Calculated properties

Calculations on cubic carbon [Fd-3m] (in tension along [110], other stresses relaxed) with GGA-PBEsol yield a true tensile stress (at 15% tensile strain) of 106.0 GPa and a true tensile stress (at 17.5% tensile strain) of 113.2 GPa.
Calculations on cubic niobium(III) nitride [Fm-3m] (in tension along [111], other stresses relaxed) with r²SCAN (remark: in r2SCAN the structure is unstable, or nearly so, even before it's strained) yield a true tensile stress (at 60% tensile strain) of 98.4 GPa.
Calculations on SiO2 [P3121] (α-quartz structure, in tension along [2-1-13], other stresses relaxed) with r²SCAN (remark: the indices depend on the axes' setting, which may be turned 180° about c from the usual one) yield a true tensile stress (at 1% tensile strain) of 1.02 GPa, a true tensile stress (at 2.5% tensile strain) of 2.55 GPa, a true tensile stress (at 5% tensile strain) of 4.70 GPa, a true tensile stress (at 6.2% tensile strain) of 5.46 GPa, a true tensile stress (at 6.6% tensile strain) of 5.53 GPa and a true tensile stress (at 6.9% tensile strain) of 5.64 GPa.
Calculations on Si [Fd-3m] (in uniaxial strain normal to (100), lateral lattice held) with GGA-PBEsol yield a true tensile stress (at 1.2% tensile strain) of 1.85 GPa, a true tensile stress (at 3% tensile strain) of 4.56 GPa, a true tensile stress (at 6% tensile strain) of 8.83 GPa, a true tensile stress (at 9% tensile strain) of 12.8 GPa, a true tensile stress (at 12% tensile strain) of 16.4 GPa and a true tensile stress (at 15% tensile strain) of 19.6 GPa.
With GGA-PBEsol, we obtain for cubic aluminium [Fm-3m] (under a constant hydrostatic pressure of 4 GPa, in tension along [111], other stresses relaxed, stress and strain counted from the hydrostatic state) a true tensile stress (at 15% tensile strain) of 12.2 GPa.
Calculations on cubic elemental rhodium [Fm-3m] (in tension along [100], other stresses relaxed) with GGA-PBEsol (remark: past the first instability in r2SCAN) yield a true tensile stress (at 12.5% tensile strain) of 32.2 GPa, a true tensile stress (at 15% tensile strain) of 34.5 GPa, a true tensile stress (at 17.5% tensile strain) of 36.0 GPa, a true tensile stress (at 20% tensile strain) of 37.2 GPa, a true tensile stress (at 22.5% tensile strain) of 38.3 GPa and a true tensile stress (at 25% tensile strain) of 39.2 GPa.
With GGA-PBEsol, we obtain for hexagonal aluminium nitride [P63mc] (wurtzite structure, in uniaxial strain normal to (0001), lateral lattice held) a true tensile stress (at 1.2% tensile strain) of 4.25 GPa, a true tensile stress (at 3% tensile strain) of 10.6 GPa, a true tensile stress (at 6% tensile strain) of 20.6 GPa, a true tensile stress (at 9% tensile strain) of 29.3 GPa, a true tensile stress (at 12% tensile strain) of 36.0 GPa and a true tensile stress (at 15% tensile strain) of 39.2 GPa.
With GGA-PBEsol, we obtain for cubic tantalum(III) nitride [Fm-3m] (in tension along [100], other stresses relaxed) (remark: in r2SCAN the structure is unstable, or nearly so, even before it's strained) a true tensile stress (at 15% tensile strain) of 28.0 GPa.
With r²SCAN, we obtain for an ordered substitutional alloy with C occupying 1/8 of the P sites in indium monophosphide [F-43m] (neutral In8P7C cell of symmetry F-43m, in tension along [111], other stresses relaxed) a true tensile stress (at 15% tensile strain) of 12.2 GPa, a true tensile stress (at 16.2% tensile strain) of 11.9 GPa and a true tensile stress (at 17.5% tensile strain) of 10.8 GPa.
Calculations on Al2O3 [R-3c] (corundum-type structure, in tension along [0001], other stresses relaxed) with RPBE (remark: past the first instability in r2SCAN) yield a true tensile stress (at 15% tensile strain) of 50.6 GPa, a true tensile stress (at 17.5% tensile strain) of 53.2 GPa, a true tensile stress (at 18.8% tensile strain) of 53.0 GPa and a true tensile stress (at 20% tensile strain) of 49.9 GPa.
Calculations on hexagonal carborundum [P63mc] (4H polytype, in tension along [2-1-13], other stresses relaxed) with GGA-PBEsol yield a true tensile stress (at 1% tensile strain) of 4.77 GPa, a true tensile stress (at 2.5% tensile strain) of 11.6 GPa, a true tensile stress (at 5% tensile strain) of 22.0 GPa, a true tensile stress (at 7.5% tensile strain) of 31.1 GPa, a true tensile stress (at 10% tensile strain) of 38.6 GPa and a true tensile stress (at 12.5% tensile strain) of 44.5 GPa.
With r²SCAN, we obtain for cubic iridium [Fm-3m] (under a constant hydrostatic tension of 2 GPa, in tension along [100], other stresses relaxed, stress and strain counted from the hydrostatic state) (remark: past the first instability in r2SCAN) a true tensile stress (at 27.5% tensile strain) of 49.5 GPa and a true tensile stress (at 30% tensile strain) of 48.5 GPa.